We ran r2SCAN on a tungsten substitutional on indium (WIn) in ZB indium arsenide (defect charge +1, spin magnetic moment 2 μ$_B$) and found that its distance of the tungsten atom from its nominal lattice position is 0.01 angstrom.